1. alpha-aluminum(III) oxide (space group R-3c), ruthenium-for-aluminum substitution (RuAl), charge +2, spin 3/2, about C3 symmetry, nucleus: Al with 6 O at 1.80 to 2.08 Å, 2.74 Å from the atom with the most spin: DD-PBE0 on HSE06 geometries e²qQ/h of ²⁷Al 8.77 MHz, integrated spin magnetization in the atom's Voronoi volume 0.001 electrons